{"compound": "ordered SrZr0.5Hf0.5O3", "space_group": "I4/m, No. 87", "method": "r2SCAN", "remark": "doubtful: it includes the strain energy of another functional's geometry", "E − E(Amm2) [meV/atom]": -34.37}